According to rVV10, a neutral Se vacancy (site 7 of 7) in In5Ga3TeSe7 (space group P3m1) (48-atom cell, from the pure elements) has a formation energy E_f of 2.7 eV.
At the HSE level, a neutral magnesium-site vacancy (next to 8 Ca and 6 Mg) in AlCa3Mg2 (space group P2/m) (48 atoms per supercell, pure elements as reference) (remark: doubtful: it includes the strain energy of another functional's geometry) shows a formation energy E_f of 0.8 eV.
At the HSE level, a neutral carbon interstitial defect in Ba2O6PbSc (space group Fm-3m) (30 atoms per supercell, pure elements as reference) (remark: doubtful: it includes the strain energy of another functional's geometry) shows a formation energy E_f of -5.5 eV.
At the r²SCAN level, a neutral cadmium-site vacancy (site 1 of 2) in Cd3Mg3O8Zn2 (space group Amm2) (32 atoms per supercell, pure elements as reference) shows a formation energy E_f of 3.8 eV.
According to HSE, a neutral nitrogen-site vacancy (site 2 of 3) in CHf2Mo4N5 (space group C2) (36 atoms per supercell, pure elements as reference) (remark: doubtful: it includes the strain energy of another functional's geometry) has a formation energy E_f of 2.6 eV.
According to GGA-PBEsol, a neutral aluminum-site vacancy in AlBiO4 (space group Cmmm) (24 atoms per supercell, pure elements as reference) has a formation energy E_f of 12.8 eV.
At the SCAN level, a neutral platinum-site vacancy in FePtSb2Zr2 (space group I-42d) (24 atoms per supercell, pure elements as reference) (remark: doubtful: it includes the strain energy of another functional's geometry) shows a formation energy E_f of 3.3 eV.
At the r2SCAN+D3(BJ) level, a neutral Al vacancy (8-fold site) in Ru3Ir2Cu2Al3 (space group P-1) (30-atom cell, from the pure elements) (remark: doubtful: it includes the strain energy of another functional's geometry) shows a formation energy E_f of 4.7 eV.
At the r²SCAN level, a neutral Pt-on-Mn antisite in BaMnPtO6 (space group P312) (54-atom cell, from the pure elements) shows a formation energy E_f of 4.2 eV.
According to mBEEF, a neutral tin-site vacancy (next to 6 Se) in SSe7Sn2Ti2 (space group P1) (36 atoms per supercell, pure elements as reference) (remark: doubtful: it includes the strain energy of another functional's geometry) has a formation energy E_f of 1.9 eV.
At the r²SCAN level, a neutral lanthanum-site vacancy (next to 3 S and 3 Te) in AsLa8S3Te4 (space group R-3m) (32 atoms per supercell, pure elements as reference) shows a formation energy E_f of 2.3 eV.
According to GGA-PBEsol, a neutral fluorine-site vacancy (next to 1 Al) in AlF7MgNa2 (space group Imma) (44 atoms per supercell, pure elements as reference) has a formation energy E_f of 6.6 eV.
At the PET-OMat-S (machine-learned potential) level, a neutral aluminum-site vacancy in AlAsIn3P3 (space group Pmm2) (32 atoms per supercell, pure elements as reference) shows a formation energy E_f of 4.6 eV.
According to BLYP, a neutral gallium-site vacancy in B2BaGa2O7 (space group Cmcm) (24 atoms per supercell, pure elements as reference) (remark: doubtful: it includes the strain energy of another functional's geometry) has a formation energy E_f of 9.0 eV.
At the MS2 level, a neutral molybdenum-site vacancy in MoSi4TaTi2 (space group Pmm2) (32 atoms per supercell, pure elements as reference) (remark: doubtful: it includes the strain energy of another functional's geometry) shows a formation energy E_f of 2.1 eV.
According to GGA-PBEsol, a neutral nitrogen interstitial defect in Cr8Rh (space group I4/mmm) (27-atom simulation cell, Rh-rich chemical potentials) has a formation energy E_f of -0.5 eV.